{"formula": "S substituting for Si at the B20 CoSi(001)/O-terminated α-quartz SiO2(0001) coincidence interface", "case": "solute at an Si site, 1.2 Å from the interface plane, 1.54 nm² of interface per solute atom, matching 8:7 surface unit cells, rotated 0°, SiO2 at 2.9% and 1.8% strain", "xc": "r²SCAN", "remark": "not checked against measurements; an idealized interface, with no sites tried inside the SiO2; the partner has distorted; the host has moments that may be an artifact; the interface was relaxed in a higher electronic state", "impurity segregation energy with respect to a substitutional lattice site in bulk CoSi (negative if bound) [eV]": -2.27}
{"formula": "dissociative electron attachment to gas-phase RuO producing Ru⁻ and O", "xc": "r2SCAN-D4//ωB97X-D3(BJ)", "remark": "not checked against measurements; an atom's spin-orbit lowering may be too small", "thermodynamic threshold (T = 0 K) [eV]": 4.40}
{"formula": "bare NiAl (110) substrate", "case": "O atom (bonded to H and C) of intact adsorbed EtCOOH, areal coverage of 1.08 per square nanometer", "xc": "RPBE ΔSCF on r2SCAN+rVV10 geometries", "remark": "not checked against measurements", "core-level O 1s binding-energy shift (relative to O bonded to H and C in gaseous EtCOOH, after adding the adsorbate-free surface's work function) [eV]": -1.70}
{"formula": "Σ51 (117)[1-10] symmetric tilt grain boundary in rock-salt ZrN", "xc": "LAK + Landauer transport", "remark": "the same calculation in r2SCAN missed its lab check on pure metals' clean boundaries", "resistance-area product [fΩ m²]": 1.49, "1 − T̄ (T̄ = mean electron transmission probability) [%]": 61.4, "areal Landauer conductance [×10¹⁵ S/m²]": 0.4135}
{"formula": "porous OSG (SiCOH) with CH3/Si = 2/3 (Si27C18O45H54 cell)", "case": "reaction Si-CH3 + NH3 → Si-NH2 + CH4 of one molecule with one Si-CH3 bond, single typical site: bond length 1.83 Å, Si under attack with 3 O and 1 C neighbors, departing C with 3 H and 1 Si neighbors and angles to the bond of 110°, 110° and 112°", "xc": "transition-state theory on r2SCAN+rVV10", "remark": "not checked against measurements; the glass is a bond-switching model; no tunnelling or back reaction", "log10 of the frequency factor in s⁻¹ at 25 °C, zero-point term included": 13.3, "log10(k/s⁻¹) at 400 °C, with the molecule already next to the bond": -5.5, "log10 of the number of reactions per bond per second at 400 °C when equilibrated with the gas at 1 bar": -8.9, "log10 of the frequency factor in s⁻¹ at 400 °C, zero-point term included": 12.0, "log10(k/s⁻¹) at 900 °C, with the molecule already next to the bond": 1.6, "log10 of the number of reactions per bond per second at 900 °C when equilibrated with the gas at 1 bar": -2.4}
{"formula": "reaction AlH2(Cp)* → AlH(Cp)* + H* on Al-terminated Al3Ta(110)", "xc": "harmonic transition-state theory on rev-vdW-DF2", "remark": "this method missed its lab check on barriers", "log₁₀ of the forward rate constant k_f (s⁻¹) at 200 °C": 5.9, "log₁₀ of the forward rate constant k_f (s⁻¹) at 300 °C": 7.3, "log₁₀ of the forward rate constant k_f (s⁻¹) at 400 °C": 8.4, "log10 of the reactive sticking probability at 300 °C": 0.0}
{"formula": "clean molybdenum (110) surface", "case": "H2O adsorbed on a full inhibitor layer of aniline (bound by aniline → C6H6N* + ½ H2; 2.6 per nm²), 1.54 nm² of surface per supercell", "xc": "transition-state theory on optB88-vdW//r2SCAN+rVV10", "remark": "r2SCAN+rVV10 missed its lab check on layers' densities and losses", "Arrhenius E_des for intact molecular desorption at 250 °C [eV]": 0.17, "log10(k_des/s⁻¹) for molecular desorption at 150 °C": 11.8, "log10(k_des/s⁻¹) for molecular desorption at 250 °C": 12.2, "log10(k_des/s⁻¹) for molecular desorption at 350 °C": 12.5, "log10(k_des/s⁻¹) for molecular desorption at 450 °C": 12.6}
{"formula": "an isolated pair of neutral Ti and I atoms", "case": "lowest electronic state found, relative to the separate atoms", "xc": "scalar-relativistic PBE0", "remark": "not checked against measurements", "E_int at R = 0.25 Å [eV]": 11736.3, "E_int at R = 0.3 Å [eV]": 7553.4, "E_int at R = 0.35 Å [eV]": 5102.2, "E_int at R = 0.4 Å [eV]": 3588.6, "E_int at R = 0.45 Å [eV]": 2611.2, "E_int at R = 0.5 Å [eV]": 1935.9}
{"formula": "β-gallium sesquioxide", "case": "Ge_{Ga}-N_{O} pair, charge 0, on the Ga site with 4 O at 1.84 to 1.87 Å and the O site with 4 Ga at 1.87 to 2.07 Å, atom: N with 1 Ge at 1.79 Å and 3 Ga at 1.98 to 2.03 Å, part of the defect", "xc": "PBEsol ΔSCF on r2SCAN geometries", "remark": "such values missed their lab check", "N 1s BE shift referenced to the nitrogen-on-oxygen defect with charge -1 [eV]": 0.89}
{"formula": "gas-phase ion-pair formation e⁻ + Hf(SiMe3)(OMe)3 → Hf(OMe)3⁺ + SiMe3⁻ + e⁻", "xc": "PBE0-D3(BJ)//ωB97X-D3(BJ)", "remark": "not checked against measurements", "thermodynamic threshold (T = 0 K) [eV]": 7.97}
{"formula": "titanium trialuminide", "sg": "No. 139", "case": "freestanding [001]-oriented nanowire, 0.61 nm in diameter,, D022 structure, 16 atoms per repeat, as Al12Ti4", "xc": "r²SCAN", "remark": "partly reconstructed from the ideal cut; magnetic here, unlike the bulk, perhaps spuriously", "largest local magnetic moment on any atom [Bohr magnetons]": 1.34, "minimum atomic magnetic moment m_min (negative when opposite to the largest moment) [Bohr magnetons]": -1.09, "net magnetic moment per 16-atom cell (sum of atomic moments) [Bohr magnetons]": 1.71}
{"formula": "SiBr2CH3/TiSi(210) (Si termination, lattice parameters b < c < a)", "xc": "rev-vdW-DF2", "remark": "this method missed its lab check", "formation energy relative to CH4(g), SiH4(g), HBr(g) and H2(g) [eV]": -3.13}
{"formula": "a free-standing (001) film of 6 cation layers cut from anatase (I41/amd) TiO2", "case": "2×2 cell, with 1 × (O replaced by 2 F) on each face per 57 Å² cell", "xc": "r2SCAN+rVV10", "remark": "not checked against measurements; these methods wrongly put other TiO2 phases below rutile", "energy relative to the bulk rutile (P42/mnm) phase and free HF and H2O at 0 K [meV per cation]": 204.5, "ΔE_bulk of the parent crystal vs. rutile (P42/mnm) [meV per cation]": -4.3}
{"formula": "dissociative electron attachment to gas-phase MoCl6 yielding Cl⁻ and MoCl5", "xc": "PBE0-D3(BJ)//ωB97X-D3(BJ)", "remark": "not checked against measurements", "thermodynamic threshold (T = 0 K) [eV]": -2.21}
{"formula": "niobium indium carbide MAX phase", "case": "r2SCAN lattice parameters and atomic positions", "xc": "PBEsol + Boltzmann transport with a constant mean free path", "remark": "the same calculation in r2SCAN missed its lab check", "low-field ordinary Hall constant at 295 K for a field applied along the a direction (positive if hole-like) [×10⁻¹⁰ m³/C]": -1.81, "low-field ordinary Hall coefficient R_H at 295 K for B ∥ c [×10⁻¹⁰ m³/C]": -0.494, "directional mean of the ordinary Hall coefficient for ω_cτ ≪ 1 at 295 K (R_H < 0 for electrons) [×10⁻¹⁰ m³/C]": -1.37}
{"formula": "elementary step RhCl(PF3)2* → RhCl(PF3)* + PF3* on Rh(111) at an Cl precoverage of 2.5 nm⁻²", "case": "slab area 1.57 × 10⁻¹⁴ cm² per cell", "xc": "harmonic transition-state theory on RPBE//rev-vdW-DF2", "remark": "no saddle, as the path falls straight to the products; may be too fast, as any rise to the separated fragments isn't counted", "log10(reaction probability per collision from the gas) at 300 °C, site blocking by the layer ignored": 0.0}
{"formula": "HfBr4 on 2×1-reconstructed Si0.5Ge0.5(100) with both atoms of each dimer capped by one H", "case": "intact molecule, surface coverage 0.82 nm^-2", "xc": "ωB97M-V//r2SCAN+rVV10", "remark": "not checked against measurements; one random arrangement of the alloy", "adsorption energy E_ads (negative = exothermic) [eV]": -0.65}
{"formula": "aqueous [Ga(HO2)(OH)(H2O)4]⁺", "case": "octahedral, singlet, ligand bound by 1 O, protonated at O; ligand, in any protonation state: peroxide", "xc": "B3LYP-D4/C-PCM with no outer waters", "highest harmonic vibrational frequency [1/cm]": 3818}
{"formula": "gaseous B(nPr)Cl2", "xc": "PBE0-D3(BJ)", "dipole moment μ [D]": 1.55, "HOMO eigenvalue [eV]": -8.83, "calculated ε_LUMO − ε_HOMO [eV]": 7.60, "zero-point correction [kJ mol⁻¹]": 263.5, "standard entropy S° at 298 K [J/(mol K)]": 369, "strongest IR band position (harmonic) [1/cm]": 937}
{"formula": "amorphous InGaZnO4", "case": "O atom (bonded to 3 In; 2.88 Å from the defect) at an O vacancy holding one H (charge +1; as H on metal; the missing O was bonded to 3 In and 1 Ga; nearest metals Ga at 1.9 Å, In at 2.2 Å, In at 2.4 Å, In at 2.6 Å and Ga at 3.6 Å)", "xc": "HSE06 on r2SCAN geometries", "remark": "such values missed their lab check; a learned potential made the glass", "C_Q (e²qQ/h) of ¹⁷O [MHz]": 4.45}
{"formula": "exchange reaction CuI(g) + SiH2Cl2(g) → CuCl(g) + SiH2ClI(g)", "xc": "PBE0-D3(BJ)//ωB97X-D3(BJ)", "remark": "not checked against measurements; the saddle lies below the separated products", "enthalpic barrier at 298 K from infinitely separated reactants along the singlet reaction path [kJ mol⁻¹]": 6.4}
{"formula": "Ru self-diffusion along the coincidence interface of Ru(0001) with β-Si3N4(0001)", "case": "lattices matched 25:3 by surface cells, in-plane rotation 30°, Si3N4 lattice strained to fit by 2.6% and 2.6%", "xc": "r²SCAN", "remark": "this method missed its lab check; an idealized interface", "energy of formation of a Ru vacancy [eV]": 1.06, "SIA formation energy of Ru [eV]": 1.77}
{"formula": "non-crystalline Al2O3 layer over a non-crystalline In3GaZn2O8 underlayer", "case": "Al atom (bonded to 5 O at 1.76 to 2.09 Å; 0.3 Å into the amorphous In3GaZn2O8 from the interface) in a stack", "xc": "r2SCAN ΔSCF on HSE06 geometries", "remark": "atoms' shifts narrowly missed their lab check; one small model of the interface; the frozen core made Al's shifts 12% off in test molecules; includes this model's interface dipole", "core-level shift (CLS) of Al 2p from its mean binding energy at interior sites of the amorphous Al2O3 [eV]": -0.38}
{"formula": "atomic Cl adsorbed on α-quartz SiO2(10-10) with 7.6 vicinal silanols per nm²", "case": "surface concentration 0.76E14 cm-2", "xc": "HSE06-D3//r2SCAN+rVV10", "remark": "the same calculation in r2SCAN+rVV10 missed its lab check", "adsorption energy E_ads (negative = exothermic) [eV]": -0.36, "adsorption energy with respect to 1/2 Cl2(g) [eV]": 0.95}
{"formula": "TiN/Al0.67Sc0.33N/TiN stack in short circuit ((0001)-oriented wurtzite film, Ti-terminated (111) electrodes)", "case": "8 cation planes thick, ordered alloy with zigzag chains of the rarer cation, at +2% biaxial strain, rock-salt TiN strained to fit the film, abrupt single-domain model", "xc": "TASK on r2SCAN+rVV10 geometries", "remark": "the same calculation in HSE06 missed its lab check", "electron Schottky barrier height with polarization pointing away from the interface [eV]": 0.66, "electron barrier height for polarization directed toward the interface [eV]": 1.83, "Schottky barrier for holes Φ_Bp (P away from the contact) [eV]": 3.00, "Φ_p (P pointing toward the interface) [eV]": 1.83}
{"formula": "the aqueous cleavage of the Si-O bond of Si(OH)3-OSn(OH)3 (a cluster model of a silicate of Sn) by H3PO4", "case": "3 further explicit waters, etchant at 1 mol/L, an alternative to the lowest path found, associative path", "xc": "r2SCAN-D4/SMD//B3LYP-D4", "remark": "this method missed its lab check; the metal has fewer neighbors than in many solids, so may react far more easily than its film; the metal may hold too few waters; forms with a further bridge, which can be much lower, were left out", "Δ‡G at 25 °C (greatest increase from the reactants or any preceding local minimum) [kJ mol⁻¹]": 54.4}
{"formula": "wurtzite ZnO with Mg on 33.3% of the cation sites", "case": "(0001) film at -1% biaxial strain, one quasi-random Zn32Mg16O48 cell, uniform polarization reversal through the layered hexagonal structure", "xc": "HSE06 on r2SCAN+rVV10 geometries", "calculated band gap (at the transition state) [eV]": 3.74}
{"formula": "OH-for-Se substitution in a free-standing octahedral (1T) ZrSe2 monolayer", "xc": "HSE", "remark": "depends on the cell's size; not checked against measurements", "formation energy when neutral (from O2 gas, H2 gas and solid Se) [eV]": -1.75}
{"formula": "Si(001) surface covered with SiO2", "case": "Si dangling bond (backed by three Si, a model of the Pb1 centre) with added CH3 near the interface, 0.7 Å deep in Si, measured from interface 2", "xc": "HSE", "remark": "one site in one model", "total spin magnetisation in charge state 0 [Bohr magnetons]": 0.00}
{"formula": "amorphous In-Ga-Zn oxide (In:Ga:Zn = 1:3:2)", "case": "O atom (bonded to 3 Ga; 3.02 Å from the defect) at an O vacancy holding one H (charge -1; as H on metal; the missing O was bonded to 1 In, 1 Ga and 2 Zn; nearest metals Zn at 1.4 Å, Ga at 1.6 Å, Zn at 2.3 Å, In at 2.4 Å and Ga at 3.4 Å)", "xc": "r²SCAN", "remark": "such values missed their lab check; a learned potential made the glass; it may ionize in a larger cell; metals trap two of the electrons, and in HSE06 such forms are almost never as stable as charge +1", "C_Q (e²qQ/h) of ¹⁷O [MHz]": 5.87, "EFG asymmetry parameter η": 0.23}
{"formula": "a Si dangling bond (backed by one Ge, one O and one Si) near the interface of HfO2/SiO2 on Si0.75Ge0.25(001) strained to Si", "case": "0.6 Å into the Si0.75Ge0.25 from interface 1, the upper (001) face of Si0.75Ge0.25 against SiO2, total charge 0, reaction: Si-H + H′2 → Si-H′ + HH′", "xc": "RPBE", "remark": "one path at one site in one model; more than one step, with one saddle converged; the same calculation in HSE06 missed its lab check", "transition-state energy relative to the isolated neutral passivated site and gas-phase H2 [eV]": 2.58}
{"formula": "pre-reaction adduct of MoO2Br2 and SiF(OH)(OSiH3)2 on the gas-phase pathway to MoO(OSiF(OSiH3)2)(OH)Br2", "case": "singlet; second reactant: a molecular model of a silanol beside a fluoride; surface modeled: silica", "xc": "PBE0-D3(BJ)//ωB97X-D3(BJ)", "remark": "not checked against measurements", "relative enthalpy at 298 K (vs. separated reactants) [kJ mol⁻¹]": -34.1}